Simulation summary

[DFT (r2SCAN)] monoclinic zirconia (P21/c), (Si_Zr + Nb_Zr) complex, charge +1, C1 symmetry, atom: the defect's Si, with 4 O as neighbours: largest wavenumber from the one-atom partial Hessian (rest of the lattice frozen) = 634 cm⁻¹, Einstein-oscillator wavenumber ν̃_E for one atom vibrating along its second-stiffest axis in an otherwise rigid lattice = 609 cm⁻¹, ν̃_E (softest axis, all other atoms fixed) = 508 cm⁻¹
[rev-vdW-DF2] Al(CH3)2 adsorbed on Al-terminated RuAl(100) precovered with 1.9 chd per nm², 1.61 nm² cell, chd: 1,3-cyclohexadiene (remark: this method missed its lab check on clean surfaces; the program warned about an electronic state; the clean surface's cell may differ in width): coverage-induced change in adsorption energy from the clean surface (positive if weaker) = -0.26 eV
[r²SCAN+rVV10] orthorhombic (Pca2_1) Hf0.5Zr0.5O2(001) ferroelectric capacitor with W(110) electrodes at zero bias, 8 cation planes thick, ordered alloy, bcc W strained to fit the film, abrupt single-domain model, polarization counted from cubic fluorite, with Ru in place of the metal of the electrode's first plane at its top interface, polarized away from the top interface, at the interface that the polarization points away from (remark: not checked against measurements): number of contacts per unit area between film O and electrode Ru atoms = 13.9 per nm², shortest O(film)–Ru(electrode) distance = 1.97 Å, average O(film)–Ru(electrode) contact distance = 2.09 Å, number of contacts per unit area between film Hf and electrode Ru atoms = 10.1 per nm², shortest Hf(film)–Ru(electrode) distance = 2.91 Å, average Hf(film)–Ru(electrode) contact distance = 3.34 Å
[DFT (r2SCAN)] amorphous 2:1:2 indium-gallium-zinc oxide, Zn atom (with a share of the trapped electrons; neighbours O at 1.89, 1.89 and 1.93 Å; nearest metal Zn at 2.85 Å; 2.54 Å from the defect) at an O vacancy (charge 0; the missing O was bonded to 1 In and 3 Zn; nearest metals Zn at 1.5 Å, In at 1.9 Å, Zn at 2.3 Å, Zn at 2.5 Å and Zn at 3.7 Å) (remark: such values missed their lab check; a learned potential made the glass): ⁶⁷Zn quadrupolar coupling constant C_Q = 49.0 MHz, EFG asymmetry parameter η = 0.34
[PBE0-D3(BJ)/SMD//B3LYP-D4] attack of water on silicon (modeled by the Si(SiH3)(OH)2-H cluster), aided by NH3(aq), with rupture of the Si–H bond, 3 additional explicit H₂O, etchant at 1 mol L⁻¹, associative reaction path (remark: this method missed its lab check; the change with temperature is unreliable): base-10 logarithm of the per-bond Eyring rate in s⁻¹ at 80 °C and an etchant concentration of 1 mol L⁻¹ = 2.7
[DD-PBE0 on HSE06 geometries] zinc-blende GaAs (F-43m), Ti on Ga's site, charge -1, spin 1, about Td symmetry, nucleus: As with 3 Ga at 2.42 to 2.43 Å and 1 Ti at 2.54 Å, 2.54 Å from the atom with the most spin, mean of 4 alike: quadrupole coupling constant e²qQ/h of ⁷⁵As = -114 MHz, Voronoi atomic spin population ρ = 0.020 electrons
[r²SCAN on r²SCAN+rVV10 geometries] clean m-HfO2(001), intact adsorbed Si2H6, surface coverage 0.95 nm⁻² (remark: the surface is metastable, as it has a lower form; at best metastable, as a reacted form is lower; a bond of the surface opens): adsorption-induced vacuum level shift ΔE_vac (relative to the surface without adsorbate) = -0.26 eV
[DFT (PBEsol)] hydroxylated α-cristobalite SiO2(101) (single silanols, 4.9 OH/nm²), band of the rock of CH3 bonded to N (mixed with the bend of OH bonded to Si; the higher in wavenumber of 2 such; one mode per cell) at the reacting site after the step O-HfCl3* + MeNH2 → O-HfCl2(NHMe)* + HCl (earlier: HfCl4 binds at O-H and loses Cl as HCl), 1.6 nm² surface cell (remark: not checked against measurements; another conformer than in r2SCAN+rVV10; the product may have lower forms): IR intensity per cell from the dynamic dipole normal to the surface = 14 km/mol
[optB88-vdW//rev-vdW-DF2] ZrI4* + AlH2* → AlH2I* + ZrI3* on the Al-terminated (110) surface of D0₂₃ ZrAl3 (remark: this method puts whole depositions too far uphill): reaction energy E_rxn, non-interacting separate adsorbates = 0.01 eV
[HISS] 3C-silicon carbide, Si_i defect, spin magnetic moments of 1 and 0 μB in charge states +1 and 0, respectively (remark: one charge is never the lowest (negative U); such values missed their lab check): Franck–Condon relaxation energy in charge state +1 after a vertical transition from charge state 0 = 0.37 eV, SHR in charge state +1, from the geometry of charge state 0 = 4.9, effective vibrational energy ħΩ of the charge +1 state along the +1/0 configuration coordinate = 67 meV, Franck–Condon relaxation energy in charge state 0 after a vertical transition from charge state +1 = 0.33 eV, SHR in charge state 0, from the geometry of charge state +1 = 4.5, effective vibrational energy ħΩ of the charge 0 state along the +1/0 configuration coordinate = 65 meV
[DFT (r2SCAN)] amorphous 1:4:1 indium-gallium-zinc oxide, O atom (bonded to 2 Ga and 1 Zn; 2.84 Å from the defect) at interstitial H (charge -1; as H on metal; nearest metals Ga at 1.7 Å, Zn at 1.9 Å, Ga at 2.5 Å, Ga at 2.6 Å and Ga at 3.2 Å) (remark: such values missed their lab check; a learned potential made the glass; usually not the lowest form at this charge): C_Q (e²qQ/h) of ¹⁷O = 5.43 MHz, EFG asymmetry parameter η = 0.89
[r²SCAN+rVV10] β-Si3N4 (0001) surface with NH2 and NH densities of 6.0 and 6.0 nm⁻², respectively, reaction N-SiHCl2* + NH2 → N-SiHCl(NH2)* + Cl (ligand's substitution by a radical; following N-H* + SiHCl3 → N-SiHCl2* + HCl; the grafted Si is bonded to one NH of the surface), 1.50 nm² supercell (remark: not checked against measurements; a barrierless path may exist; a higher saddle may lie on the way; a lower path may exist; an electron probably moves on adsorption; the surface has already gained unpaired spins): activation energy with respect to the adsorbed reactant = 1.13 eV